Relaxed structures from a DFT study of an Al vacancy near the interface of pseudomorphic Al0.5Ga0.5N on GaN(0001)

They can include metastable forms and reference structures, such as a clean host or a free molecule. Learned potentials proposed many of the starting structures, and made any amorphous part.

A periodic cell (Al39Ga120N160, charge +2, net moment 1 μB), relaxed in r2SCAN:
319
Lattice="12.7344 0 0 0 11.0283 0 0 0 25.6158" pbc="T T T"
N 0.025 1.823 0.708
N 3.196 1.823 0.657
N 6.384 1.825 0.726
N 9.569 1.826 0.685
N 1.613 4.574 0.652
N 4.784 4.578 0.704
N 7.973 4.582 0.684
N 11.163 4.583 0.726
N 0.015 7.338 0.681
N 3.198 7.339 0.727
N 6.378 7.335 0.686
N 9.568 7.342 0.731
N 1.609 10.104 0.714
N 4.788 10.096 0.684
N 7.976 10.098 0.736
N 11.157 10.098 0.685
Ga 4.783 0.904 1.342
Ga 11.157 0.906 1.345
Ga 0.027 3.666 1.345
Ga 3.193 3.656 1.337
Ga 6.383 3.669 1.35
Ga 9.562 3.662 1.348
Ga 1.601 6.41 1.338
Ga 7.968 6.418 1.347
Ga 0.012 9.176 1.344
Ga 6.376 9.173 1.349
Ga 1.616 0.912 1.355
Ga 7.981 0.911 1.36
Ga 4.793 6.418 1.351
Ga 11.163 6.425 1.358
Ga 3.202 9.181 1.354
Ga 9.572 9.182 1.363
N 1.604 0.913 3.302
N 4.78 0.911 3.295
N 7.97 0.914 3.308
N 11.153 0.912 3.297
N 0.013 3.668 3.296
N 3.189 3.665 3.291
N 6.375 3.67 3.3
N 9.559 3.668 3.3
N 1.598 6.42 3.293
N 4.784 6.423 3.301
N 7.966 6.425 3.299
N 11.154 6.426 3.306
N 0.009 9.182 3.296
N 3.192 9.184 3.303
N 6.372 9.182 3.301
N 9.563 9.185 3.31
Ga 0.01 1.831 3.937
Ga 3.193 1.831 3.941
Ga 6.373 1.831 3.935
Ga 9.562 1.831 3.941
Ga 1.601 4.586 3.938
Ga 4.781 4.586 3.935
Ga 7.967 4.588 3.937
Ga 11.153 4.586 3.934
Ga 0.011 7.345 3.938
Ga 3.19 7.343 3.932
Ga 6.374 7.344 3.938
Ga 9.558 7.344 3.938
Ga 1.6 10.102 3.938
Ga 4.783 10.103 3.94
Ga 7.966 10.102 3.937
Ga 11.154 10.104 3.942
N 0.004 1.835 5.895
N 3.184 1.835 5.897
N 6.367 1.835 5.892
N 9.555 1.835 5.896
N 1.594 4.59 5.895
N 4.775 4.591 5.891
N 7.961 4.592 5.892
N 11.147 4.591 5.892
N 6.369 7.349 5.893
N 9.552 7.349 5.893
N 0.003 7.352 5.894
N 3.185 7.351 5.89
N 1.594 10.109 5.895
N 4.776 10.108 5.896
N 7.96 10.106 5.893
N 11.147 10.108 5.899
Ga 1.593 0.917 6.531
Ga 4.776 0.918 6.529
Ga 7.959 0.916 6.523
Ga 11.145 0.918 6.529
Ga 0.001 3.672 6.528
Ga 3.186 3.672 6.529
Ga 6.368 3.674 6.523
Ga 9.552 3.674 6.523
Ga 1.594 6.431 6.521
Ga 4.776 6.431 6.522
Ga 7.96 6.431 6.524
Ga 11.144 6.431 6.522
Ga 0.004 9.189 6.529
Ga 3.183 9.188 6.527
Ga 6.368 9.188 6.524
Ga 9.551 9.188 6.524
N 1.586 0.921 8.499
N 4.767 0.923 8.491
N 7.952 0.921 8.484
N 11.139 0.924 8.493
N 3.18 3.675 8.491
N 6.363 3.678 8.482
N 9.544 3.679 8.481
N 12.729 3.674 8.493
N 1.588 6.436 8.48
N 4.771 6.436 8.483
N 7.953 6.436 8.482
N 11.137 6.436 8.482
N -0.001 9.196 8.492
N 3.175 9.195 8.493
N 6.362 9.194 8.482
N 9.544 9.193 8.486
Ga 3.177 1.84 9.124
Ga 6.362 1.842 9.111
Ga 9.541 1.843 9.109
Ga 12.73 1.838 9.125
Ga 1.588 4.601 9.106
Ga 4.773 4.598 9.11
Ga 7.953 4.599 9.11
Ga 11.132 4.598 9.108
Ga 3.178 7.353 9.11
Ga 6.364 7.357 9.11
Ga 9.542 7.354 9.111
Ga 12.73 7.353 9.105
Ga 1.587 10.114 9.127
Ga 4.774 10.112 9.11
Ga 7.951 10.113 9.114
Ga 11.135 10.111 9.108
N 3.167 1.843 11.104
N 6.353 1.845 11.075
N 9.533 1.848 11.072
N 12.725 1.839 11.111
N 1.583 4.609 11.066
N 4.768 4.602 11.073
N 7.947 4.603 11.072
N 11.123 4.602 11.072
N 3.173 7.358 11.074
N 6.36 7.365 11.072
N 9.535 7.359 11.075
N 12.724 7.358 11.067
N 1.581 10.123 11.114
N 4.77 10.118 11.072
N 7.942 10.118 11.081
N 11.128 10.116 11.071
Ga 1.583 0.93 11.728
Ga 4.773 0.922 11.704
Ga 7.941 0.929 11.703
Ga 11.11 0.92 11.694
Ga 3.174 3.699 11.697
Ga 6.358 3.682 11.701
Ga 9.532 3.684 11.706
Ga 12.721 3.701 11.68
Ga 1.58 6.445 11.701
Ga 4.771 6.442 11.693
Ga 7.944 6.439 11.706
Ga 11.127 6.443 11.69
Ga 3.19 9.191 11.692
Ga 6.355 9.197 11.714
Ga 9.532 9.196 11.695
Ga 12.709 9.189 11.693
N 0.007 3.728 13.641
N 4.8 6.467 13.649
N 4.738 0.912 13.678
N 7.958 0.95 13.669
N 11.066 0.908 13.675
N 3.144 3.694 13.663
N 6.385 3.695 13.663
N 9.5 3.668 13.681
N 1.546 6.434 13.673
N 7.91 6.426 13.68
N 11.152 6.466 13.651
N 3.221 9.211 13.661
N 6.316 9.191 13.692
N 9.56 9.221 13.657
N 12.673 9.173 13.673
N 1.604 0.953 13.816
Al 3.238 1.905 14.222
Ga 12.634 1.898 14.2
Al 1.58 4.618 14.247
Al 12.713 7.351 14.249
Ga 1.579 10.034 14.21
Al 11.114 10.115 14.249
Ga 6.345 1.849 14.295
Al 9.507 1.854 14.258
Ga 4.775 4.62 14.271
Al 7.938 4.608 14.257
Ga 11.111 4.621 14.259
Ga 3.181 7.346 14.266
Al 6.355 7.369 14.255
Ga 9.528 7.366 14.263
Al 4.768 10.133 14.277
Ga 7.941 10.123 14.274
Al 1.571 0.945 16.141
N 3.149 1.876 16.14
N 1.529 4.596 16.132
N 9.478 1.83 16.164
N 12.715 1.878 16.216
N 4.804 4.635 16.215
N 7.906 4.586 16.157
N 11.149 4.628 16.225
N 3.2 7.382 16.229
N 6.323 7.36 16.153
N 9.562 7.387 16.227
N 12.684 7.354 16.151
N 1.607 10.126 16.228
N 4.718 10.137 16.197
N 7.971 10.145 16.24
N 11.094 10.106 16.155
N 6.331 1.853 16.285
Al 7.916 0.932 16.807
Ga 11.093 0.924 16.768
Al 6.346 3.696 16.801
Ga 9.518 3.69 16.791
Al 12.725 3.71 16.761
Ga 1.569 6.438 16.792
Al 4.777 6.448 16.79
Ga 7.934 6.444 16.791
Al 11.125 6.454 16.776
Al 3.184 9.196 16.784
Ga 6.346 9.203 16.803
Al 9.532 9.205 16.792
Ga 12.703 9.197 16.775
Ga 4.673 0.956 16.874
Ga 3.159 3.727 16.855
N 11.078 0.915 18.743
N 7.929 0.953 18.707
N 0.016 3.729 18.663
N 6.4 3.709 18.695
N 3.147 3.893 18.71
N 4.845 6.499 18.679
N 11.158 6.48 18.676
N 3.232 9.186 18.682
N 9.583 9.234 18.691
N 12.7 9.207 18.75
N 9.508 3.667 18.758
N 7.929 6.429 18.755
N 1.52 6.463 18.753
N 6.333 9.199 18.767
N 4.594 0.918 18.971
Al 9.473 1.854 19.33
Al 1.608 4.619 19.305
Ga 4.766 4.615 19.299
Al 7.943 4.611 19.331
Ga 11.104 4.654 19.327
Ga 3.207 7.283 19.321
Al 12.702 7.342 19.331
Al 6.376 7.364 19.333
Ga 9.541 7.377 19.333
Ga 7.958 10.127 19.347
Al 11.124 10.118 19.341
Ga 6.338 1.903 19.391
Ga 12.442 2.043 19.41
Ga 1.637 9.823 19.424
Al 4.768 10.045 19.388
N 3.297 1.237 19.595
N 3.284 1.617 20.98
N 0.071 1.839 21.248
N 9.543 1.809 21.216
N 1.568 4.554 21.2
N 7.945 4.566 21.221
N 6.356 7.314 21.223
N 12.704 7.321 21.217
N 11.121 10.081 21.221
N 6.442 1.85 21.324
N 4.844 4.602 21.271
N 11.193 4.601 21.28
N 3.228 7.344 21.281
N 9.596 7.363 21.29
N 4.773 10.027 21.255
N 1.636 10.077 21.29
N 8.008 10.119 21.302
Ga 3.219 3.664 21.738
Al 1.633 0.874 21.796
Ga 4.875 0.842 21.886
Al 7.999 0.908 21.886
Ga 11.132 0.884 21.887
Al 0.032 3.693 21.872
Al 6.398 3.678 21.879
Ga 9.554 3.666 21.874
Ga 1.597 6.412 21.864
Al 4.804 6.417 21.864
Ga 7.968 6.414 21.874
Al 11.154 6.425 21.873
Al 3.231 9.144 21.902
Ga 6.4 9.145 21.892
Al 9.564 9.178 21.877
Ga 12.706 9.153 21.895
N 1.667 0.928 23.681
N 3.17 3.605 23.723
N 0.051 3.676 23.744
N 4.766 0.877 23.812
N 8.023 0.925 23.768
N 11.137 0.887 23.818
N 9.537 3.643 23.821
N 6.427 3.684 23.762
N 1.574 6.391 23.811
N 4.827 6.436 23.753
N 7.944 6.4 23.824
N 11.196 6.439 23.758
N 3.237 9.188 23.77
N 6.357 9.151 23.835
N 9.608 9.199 23.762
N 12.719 9.157 23.826
Ga 0.039 1.825 24.383
Al 3.207 1.817 24.382
Ga 6.401 1.832 24.403
Al 9.57 1.828 24.414
Al 1.617 4.564 24.371
Ga 4.793 4.572 24.37
Al 7.976 4.583 24.411
Ga 11.165 4.585 24.401
Al 0.016 7.328 24.41
Ga 3.206 7.327 24.404
Al 6.381 7.329 24.412
Ga 9.573 7.342 24.405
Ga 1.62 10.101 24.39
Al 4.795 10.083 24.415
Ga 7.986 10.097 24.412
Al 11.155 10.092 24.416

A periodic cell (Al39Ga120N160, charge +1, net moment 2 μB), relaxed in r2SCAN:
319
Lattice="12.7344 0 0 0 11.0283 0 0 0 25.6158" pbc="T T T"
N 0 1.84 0.736
N 3.181 1.838 0.68
N 6.368 1.84 0.734
N 9.548 1.838 0.688
N 1.589 4.595 0.689
N 4.777 4.597 0.735
N 7.957 4.595 0.688
N 11.143 4.597 0.734
N 3.184 7.353 0.735
N 6.365 7.352 0.688
N 9.552 7.354 0.732
N 12.731 7.352 0.689
N 1.592 10.11 0.735
N 4.773 10.109 0.688
N 7.96 10.111 0.732
N 11.14 10.109 0.688
Ga 4.768 0.917 1.347
Ga 11.134 0.915 1.35
Ga 3.177 3.673 1.347
Ga 9.544 3.674 1.35
Ga 7.953 6.431 1.348
Ga 6.362 9.188 1.349
Ga 12.726 9.187 1.35
Ga 1.597 0.923 1.359
Ga 7.964 0.922 1.361
Ga 0.003 3.681 1.362
Ga 6.373 3.68 1.361
Ga 1.585 6.432 1.351
Ga 4.781 6.438 1.362
Ga 11.146 6.437 1.361
Ga 3.189 9.194 1.362
Ga 9.555 9.194 1.36
N 1.593 0.921 3.309
N 4.772 0.919 3.301
N 7.96 0.921 3.31
N 11.14 0.918 3.303
N 0.001 3.678 3.311
N 3.181 3.675 3.301
N 6.368 3.677 3.31
N 9.548 3.676 3.303
N 1.589 6.433 3.304
N 4.776 6.435 3.311
N 7.956 6.433 3.303
N 11.143 6.435 3.31
N 3.185 9.192 3.31
N 6.364 9.19 3.302
N 9.552 9.192 3.31
N 12.732 9.19 3.303
Ga 3.184 1.839 3.944
Ga 6.365 1.838 3.94
Ga 9.551 1.839 3.944
Ga 12.733 1.838 3.94
Ga 1.592 4.596 3.944
Ga 4.773 4.595 3.94
Ga 7.959 4.596 3.944
Ga 11.141 4.595 3.941
Ga 0 7.353 3.944
Ga 3.182 7.352 3.941
Ga 6.367 7.353 3.944
Ga 9.549 7.352 3.94
Ga 1.59 10.11 3.94
Ga 4.776 10.111 3.944
Ga 7.957 10.109 3.94
Ga 11.142 10.11 3.944
N -0.001 1.838 5.896
N 3.183 1.838 5.897
N 6.366 1.838 5.895
N 9.55 1.838 5.897
N 1.591 4.595 5.897
N 4.774 4.595 5.895
N 7.958 4.595 5.897
N 11.142 4.595 5.896
N 0 7.353 5.897
N 3.182 7.353 5.896
N 6.367 7.353 5.897
N 9.55 7.352 5.895
N 1.591 10.11 5.896
N 4.775 10.11 5.897
N 7.958 10.109 5.895
N 11.142 10.11 5.897
Ga 1.591 0.919 6.53
Ga 4.775 0.919 6.53
Ga 7.957 0.919 6.529
Ga 11.142 0.919 6.529
Ga 3.183 3.676 6.53
Ga 6.366 3.676 6.529
Ga 9.55 3.676 6.529
Ga 12.733 3.676 6.529
Ga 1.591 6.433 6.529
Ga 4.774 6.433 6.529
Ga 7.958 6.434 6.529
Ga 11.141 6.433 6.529
Ga -0.001 9.191 6.529
Ga 3.182 9.191 6.529
Ga 6.367 9.191 6.529
Ga 9.549 9.19 6.529
N 1.591 0.919 8.488
N 4.774 0.919 8.486
N 7.957 0.919 8.487
N 11.142 0.919 8.485
N -0.001 3.676 8.488
N 3.183 3.676 8.486
N 6.366 3.676 8.488
N 9.55 3.676 8.484
N 1.591 6.433 8.485
N 4.774 6.433 8.487
N 7.958 6.434 8.484
N 11.141 6.433 8.486
N -0.001 9.19 8.485
N 3.182 9.19 8.488
N 6.366 9.19 8.485
N 9.549 9.19 8.486
Ga 3.184 1.838 9.116
Ga 6.365 1.837 9.117
Ga 9.551 1.839 9.114
Ga 12.732 1.837 9.118
Ga 1.592 4.596 9.115
Ga 4.773 4.594 9.117
Ga 7.96 4.596 9.114
Ga 11.14 4.595 9.116
Ga 0 7.352 9.114
Ga 3.182 7.351 9.116
Ga 6.368 7.353 9.114
Ga 9.549 7.352 9.117
Ga 1.589 10.109 9.118
Ga 4.776 10.11 9.115
Ga 7.957 10.108 9.117
Ga 11.142 10.11 9.114
N 3.185 1.839 11.076
N 6.364 1.836 11.079
N 9.552 1.84 11.071
N 12.731 1.836 11.079
N 1.594 4.596 11.073
N 4.772 4.593 11.079
N 7.961 4.597 11.07
N 11.138 4.594 11.076
N 3.18 7.35 11.076
N 0.001 7.353 11.071
N 6.369 7.353 11.071
N 9.547 7.351 11.077
N 1.588 10.108 11.08
N 4.777 10.11 11.073
N 7.956 10.107 11.077
N 11.143 10.11 11.071
Ga 1.592 0.919 11.701
Ga 4.773 0.917 11.71
Ga 7.961 0.919 11.697
Ga 11.138 0.917 11.707
Ga 3.181 3.675 11.71
Ga 6.37 3.678 11.696
Ga 9.548 3.675 11.709
Ga 12.733 3.678 11.695
Ga 1.588 6.433 11.709
Ga 4.776 6.435 11.698
Ga 7.957 6.432 11.71
Ga 11.142 6.434 11.7
Ga 3.184 9.189 11.695
Ga 6.366 9.188 11.709
Ga 9.551 9.19 11.7
Ga 12.729 9.188 11.707
N 1.623 0.937 13.665
N 4.744 0.901 13.686
N 7.992 0.936 13.654
N 11.109 0.9 13.677
N 0.028 3.697 13.652
N 3.152 3.657 13.687
N 6.402 3.696 13.652
N 9.52 3.658 13.679
N 1.559 6.416 13.679
N 7.929 6.415 13.68
N 4.807 6.453 13.655
N 11.172 6.451 13.656
N 3.215 9.204 13.652
N 6.338 9.171 13.678
N 9.582 9.209 13.657
N 12.7 9.171 13.678
Al 3.186 1.838 14.248
Al 1.587 4.598 14.248
Al 4.777 10.102 14.248
Ga 6.375 1.842 14.257
Al 9.551 1.839 14.254
Ga 12.726 1.843 14.254
Ga 4.783 4.599 14.258
Al 7.962 4.597 14.255
Ga 11.141 4.597 14.267
Ga 3.184 7.35 14.267
Al 6.369 7.352 14.255
Ga 9.551 7.354 14.268
Al 12.732 7.351 14.255
Ga 1.591 10.1 14.254
Ga 7.96 10.11 14.267
Al 11.141 10.109 14.256
N 1.552 4.577 16.148
N 4.741 10.081 16.146
N 3.154 1.819 16.177
N 9.518 1.821 16.153
N 0.023 1.861 16.216
N 6.403 1.861 16.219
N 4.812 4.613 16.221
N 7.929 4.577 16.155
N 11.171 4.614 16.232
N 6.336 7.331 16.154
N 12.699 7.333 16.154
N 3.212 7.365 16.233
N 9.58 7.371 16.232
N 1.623 10.117 16.218
N 7.987 10.127 16.232
N 11.11 10.092 16.157
Al 1.585 0.916 16.732
Ga 4.776 0.911 16.754
Al 7.966 0.922 16.787
Ga 11.132 0.916 16.791
Al -0.001 3.68 16.788
Ga 3.178 3.676 16.756
Al 6.377 3.681 16.784
Ga 9.543 3.672 16.794
Ga 1.579 6.43 16.791
Al 4.782 6.436 16.788
Ga 7.954 6.429 16.795
Al 11.143 6.436 16.791
Al 3.187 9.188 16.787
Ga 6.362 9.182 16.791
Al 9.555 9.193 16.793
Ga 12.723 9.184 16.791
N 1.374 0.795 18.611
N 5.014 0.746 18.672
N 8.012 0.938 18.686
N 0.024 3.7 18.691
N 6.413 3.702 18.688
N 3.152 3.958 18.678
N 4.82 6.468 18.689
N 11.172 6.453 18.69
N 3.217 9.202 18.691
N 9.586 9.211 18.69
N 11.096 0.902 18.758
N 9.518 3.658 18.76
N 1.545 6.434 18.759
N 7.934 6.412 18.759
N 6.353 9.153 18.757
N 12.69 9.163 18.758
Al 9.547 1.842 19.334
Al 7.968 4.599 19.333
Ga 11.133 4.607 19.336
Ga 3.188 7.343 19.336
Al 6.382 7.342 19.335
Ga 9.557 7.36 19.333
Al 12.711 7.352 19.334
Ga 7.973 10.113 19.332
Al 11.133 10.109 19.331
Ga 6.431 1.874 19.353
Ga 12.69 1.873 19.359
Al 1.52 4.635 19.359
Ga 4.84 4.628 19.355
Al 4.781 10.027 19.356
Ga 1.599 10.054 19.359
N 9.514 1.821 21.225
N 1.544 4.58 21.234
N 7.923 4.574 21.225
N 6.335 7.331 21.225
N 12.693 7.331 21.226
N 4.738 10.077 21.232
N 11.105 10.09 21.224
N 0.019 1.86 21.303
N 6.408 1.862 21.299
N 4.816 4.621 21.301
N 11.171 4.613 21.296
N 3.213 7.369 21.296
N 9.581 7.371 21.295
N 1.618 10.116 21.303
N 7.99 10.13 21.294
N 3.149 1.823 21.479
Al 1.542 0.892 21.885
Ga 4.809 0.891 21.87
Al 7.972 0.92 21.876
Ga 11.118 0.91 21.878
Ga 3.175 3.723 21.875
Al 6.378 3.683 21.884
Ga 9.54 3.672 21.875
Al 12.729 3.681 21.886
Ga 1.576 6.441 21.879
Al 4.784 6.447 21.877
Ga 7.954 6.427 21.873
Al 11.141 6.435 21.874
Al 3.185 9.188 21.885
Ga 6.37 9.178 21.877
Al 9.553 9.192 21.87
Ga 12.71 9.177 21.877
N 1.618 0.935 23.772
N 4.747 0.896 23.829
N 7.995 0.94 23.765
N 11.105 0.899 23.829
N 0.033 3.698 23.771
N 3.149 3.667 23.833
N 6.404 3.699 23.769
N 9.515 3.657 23.828
N 1.555 6.416 23.829
N 7.924 6.413 23.827
N 4.811 6.457 23.766
N 11.177 6.455 23.764
N 3.218 9.21 23.77
N 6.334 9.17 23.828
N 9.585 9.212 23.762
N 12.697 9.17 23.828
Al 3.179 1.838 24.4
Ga 6.379 1.844 24.407
Al 9.546 1.838 24.412
Ga 12.729 1.846 24.41
Al 1.582 4.599 24.415
Ga 4.786 4.604 24.408
Al 7.958 4.596 24.412
Ga 11.143 4.601 24.405
Ga 3.188 7.353 24.407
Al 6.366 7.35 24.411
Ga 9.555 7.357 24.401
Al 12.726 7.35 24.412
Ga 1.594 10.103 24.409
Al 4.773 10.101 24.412
Ga 7.965 10.113 24.403
Al 11.136 10.107 24.411

A periodic cell (Al39Ga120N160, charge -1), relaxed in r2SCAN:
319
Lattice="12.7344 0 0 0 11.0283 0 0 0 25.6158" pbc="T T T"
N 0 1.839 0.732
N 3.182 1.836 0.659
N 6.372 1.839 0.732
N 9.55 1.837 0.687
N 1.589 4.595 0.683
N 4.779 4.596 0.729
N 7.959 4.594 0.687
N 11.144 4.596 0.733
N 6.367 7.349 0.686
N 3.186 7.351 0.731
N 9.553 7.353 0.732
N 12.732 7.35 0.686
N 1.593 10.107 0.731
N 4.775 10.104 0.685
N 7.962 10.109 0.732
N 11.14 10.107 0.686
Ga 1.602 0.924 1.336
Ga 4.766 0.917 1.323
Ga 7.964 0.921 1.349
Ga 11.138 0.915 1.337
Ga 0.006 3.679 1.347
Ga 3.179 3.667 1.323
Ga 6.372 3.678 1.347
Ga 9.546 3.672 1.338
Ga 1.587 6.429 1.335
Ga 4.78 6.434 1.347
Ga 7.954 6.429 1.338
Ga 3.189 9.191 1.347
Ga 6.363 9.186 1.336
Ga 12.729 9.187 1.336
Ga 11.148 6.436 1.35
Ga 9.556 9.193 1.35
N 1.595 0.92 3.298
N 4.772 0.918 3.29
N 7.961 0.919 3.306
N 11.14 0.917 3.299
N 0.002 3.677 3.305
N 3.181 3.673 3.29
N 6.369 3.677 3.305
N 9.549 3.674 3.3
N 1.59 6.431 3.297
N 4.777 6.434 3.305
N 7.957 6.431 3.299
N 11.144 6.434 3.307
N 3.185 9.19 3.304
N 6.365 9.188 3.298
N 9.553 9.191 3.307
N 12.732 9.189 3.298
Ga 0.001 1.837 3.928
Ga 3.185 1.838 3.93
Ga 6.364 1.836 3.928
Ga 9.552 1.838 3.936
Ga 1.594 4.594 3.931
Ga 4.773 4.593 3.928
Ga 7.959 4.595 3.935
Ga 11.142 4.594 3.932
Ga 0.001 7.352 3.935
Ga 3.183 7.351 3.93
Ga 6.367 7.352 3.935
Ga 9.55 7.351 3.933
Ga 1.591 10.11 3.928
Ga 4.776 10.111 3.931
Ga 7.958 10.108 3.932
Ga 11.143 10.109 3.936
N -0.001 1.837 5.888
N 3.183 1.838 5.888
N 6.366 1.837 5.888
N 9.55 1.838 5.892
N 1.592 4.595 5.889
N 4.774 4.594 5.887
N 7.958 4.595 5.892
N 11.142 4.595 5.89
N 0 7.352 5.892
N 3.183 7.352 5.889
N 6.367 7.352 5.892
N 9.55 7.352 5.891
N 1.591 10.109 5.887
N 4.775 10.11 5.889
N 7.958 10.108 5.89
N 11.142 10.109 5.892
Ga 1.591 0.919 6.523
Ga 4.775 0.919 6.524
Ga 7.957 0.918 6.525
Ga 11.143 0.919 6.525
Ga -0.001 3.675 6.524
Ga 3.183 3.676 6.523
Ga 6.365 3.675 6.524
Ga 9.55 3.676 6.525
Ga 1.592 6.433 6.524
Ga 4.774 6.432 6.524
Ga 7.958 6.433 6.526
Ga 11.141 6.433 6.526
Ga 0 9.19 6.525
Ga 3.182 9.19 6.524
Ga 6.366 9.19 6.525
Ga 9.549 9.19 6.526
N 1.59 0.919 8.48
N 4.774 0.919 8.478
N 7.957 0.919 8.482
N 11.141 0.919 8.479
N 3.183 3.676 8.478
N 6.365 3.676 8.481
N 9.549 3.676 8.479
N 12.733 3.676 8.481
N 1.59 6.433 8.478
N 4.774 6.433 8.481
N 7.958 6.434 8.48
N 11.14 6.434 8.482
N -0.001 9.19 8.479
N 3.182 9.19 8.48
N 6.366 9.19 8.479
N 9.549 9.19 8.483
Ga 3.183 1.839 9.116
Ga 6.364 1.837 9.119
Ga 9.55 1.839 9.117
Ga 12.732 1.837 9.119
Ga 1.592 4.596 9.116
Ga 4.772 4.594 9.119
Ga 7.958 4.596 9.117
Ga 11.14 4.595 9.118
Ga 0 7.353 9.117
Ga 3.181 7.351 9.118
Ga 6.366 7.353 9.117
Ga 9.548 7.352 9.121
Ga 1.589 10.109 9.119
Ga 4.775 10.11 9.117
Ga 7.956 10.108 9.12
Ga 11.142 10.11 9.117
N 3.184 1.839 11.066
N 6.363 1.836 11.073
N 9.551 1.84 11.068
N 12.73 1.836 11.073
N 1.593 4.597 11.067
N 4.771 4.594 11.073
N 7.96 4.597 11.068
N 11.137 4.595 11.072
N 0 7.353 11.068
N 3.179 7.35 11.071
N 6.367 7.354 11.069
N 9.546 7.352 11.076
N 1.588 10.108 11.074
N 4.776 10.111 11.068
N 7.955 10.108 11.075
N 11.142 10.11 11.068
Ga 1.593 0.921 11.709
Ga 4.771 0.918 11.72
Ga 7.958 0.92 11.709
Ga 11.138 0.918 11.717
Ga -0.001 3.678 11.704
Ga 3.18 3.674 11.72
Ga 6.367 3.677 11.707
Ga 9.547 3.676 11.718
Ga 1.589 6.433 11.718
Ga 4.774 6.434 11.708
Ga 7.955 6.432 11.719
Ga 11.142 6.435 11.709
Ga 3.184 9.19 11.707
Ga 6.363 9.19 11.72
Ga 9.55 9.192 11.71
Ga 12.73 9.189 11.718
N 0.028 3.698 13.648
N 1.623 0.939 13.656
N 4.742 0.902 13.679
N 7.989 0.938 13.656
N 11.108 0.901 13.677
N 3.151 3.657 13.678
N 6.399 3.696 13.651
N 9.518 3.659 13.679
N 1.559 6.417 13.678
N 7.926 6.416 13.681
N 4.805 6.453 13.655
N 11.171 6.453 13.657
N 3.215 9.206 13.651
N 6.335 9.173 13.68
N 9.58 9.211 13.66
N 12.699 9.173 13.678
Ga -0.001 1.843 14.276
Al 3.184 1.839 14.278
Ga 6.365 1.841 14.285
Al 9.549 1.839 14.268
Al 1.589 4.595 14.268
Ga 4.776 4.595 14.283
Al 7.956 4.595 14.268
Ga 11.143 4.597 14.282
Al -0.001 7.354 14.271
Ga 3.183 7.352 14.286
Al 6.364 7.353 14.27
Ga 9.55 7.355 14.283
Ga 1.594 10.109 14.279
Al 4.772 10.11 14.271
Ga 7.956 10.112 14.286
Al 11.142 10.112 14.271
N 1.546 4.577 16.148
N 3.15 1.82 16.17
N 9.516 1.821 16.158
N 0.02 1.867 16.218
N 6.399 1.862 16.227
N 4.813 4.612 16.224
N 7.927 4.579 16.16
N 11.166 4.617 16.235
N 6.333 7.333 16.16
N 12.697 7.336 16.16
N 3.21 7.363 16.239
N 9.578 7.374 16.237
N 1.623 10.118 16.222
N 4.736 10.084 16.154
N 7.984 10.129 16.24
N 11.109 10.095 16.163
Al 1.592 0.925 16.814
Al 7.957 0.927 16.809
Ga 11.138 0.922 16.816
Al 0.004 3.682 16.804
Ga 3.171 3.663 16.843
Al 6.369 3.678 16.805
Ga 9.54 3.672 16.81
Ga 1.579 6.421 16.817
Al 4.778 6.428 16.811
Ga 7.947 6.43 16.811
Al 11.145 6.44 16.806
Al 3.187 9.192 16.808
Ga 6.348 9.188 16.817
Al 9.554 9.199 16.808
Ga 12.73 9.191 16.818
Ga 4.755 0.92 16.85
N 1.408 0.824 18.637
N 4.973 0.766 18.721
N 8.024 0.942 18.7
N 0.021 3.706 18.698
N 6.411 3.7 18.698
N 3.142 3.916 18.706
N 4.827 6.473 18.701
N 11.167 6.453 18.699
N 3.218 9.201 18.701
N 9.585 9.211 18.701
N 11.085 0.907 18.77
N 9.517 3.662 18.77
N 1.53 6.446 18.772
N 7.935 6.408 18.77
N 6.354 9.142 18.772
N 12.682 9.158 18.771
Ga 6.376 1.848 19.346
Al 9.548 1.845 19.345
Ga 0.013 1.855 19.347
Al 1.57 4.612 19.341
Ga 4.781 4.592 19.339
Al 7.955 4.59 19.339
Ga 11.146 4.602 19.339
Ga 3.186 7.347 19.332
Al 6.374 7.337 19.345
Ga 9.556 7.36 19.338
Al 12.712 7.357 19.342
Ga 1.605 10.117 19.344
Al 4.778 10.079 19.349
Ga 7.962 10.119 19.334
Al 11.138 10.116 19.334
N 9.517 1.822 21.238
N 1.545 4.582 21.237
N 7.927 4.574 21.235
N 6.339 7.327 21.239
N 12.69 7.331 21.238
N 4.746 10.069 21.243
N 11.105 10.092 21.232
N 0.021 1.861 21.31
N 6.416 1.86 21.309
N 4.819 4.619 21.305
N 11.171 4.615 21.305
N 3.215 7.365 21.302
N 9.582 7.371 21.304
N 1.62 10.113 21.308
N 7.992 10.128 21.302
N 3.162 1.811 21.466
Al 1.588 0.913 21.85
Ga 4.778 0.908 21.836
Ga 3.178 3.671 21.826
Al 7.968 0.922 21.87
Ga 11.134 0.916 21.867
Al 0.005 3.678 21.871
Al 6.372 3.677 21.87
Ga 9.543 3.672 21.87
Ga 1.581 6.429 21.865
Al 4.781 6.434 21.866
Ga 7.953 6.425 21.87
Al 11.144 6.435 21.871
Al 3.187 9.189 21.869
Ga 6.364 9.181 21.869
Al 9.556 9.194 21.866
Ga 12.723 9.184 21.866
N 1.608 0.927 23.772
N 4.763 0.887 23.837
N 8.001 0.937 23.769
N 11.105 0.898 23.832
N 0.033 3.697 23.77
N 3.15 3.674 23.831
N 6.406 3.697 23.77
N 9.517 3.655 23.834
N 1.555 6.417 23.831
N 7.928 6.41 23.833
N 4.814 6.457 23.767
N 11.176 6.452 23.769
N 3.22 9.208 23.769
N 6.34 9.165 23.833
N 9.588 9.21 23.766
N 12.695 9.167 23.831
Al 3.184 1.835 24.348
Ga 0.001 1.84 24.39
Ga 6.375 1.838 24.389
Al 9.549 1.835 24.401
Al 1.59 4.596 24.395
Ga 4.78 4.598 24.385
Al 7.957 4.592 24.402
Ga 11.147 4.597 24.393
Al 6.367 7.348 24.4
Ga 3.189 7.353 24.389
Ga 9.556 7.355 24.392
Al 12.73 7.35 24.4
Ga 1.595 10.106 24.389
Al 4.778 10.103 24.397
Ga 7.965 10.111 24.391
Al 11.14 10.107 24.399
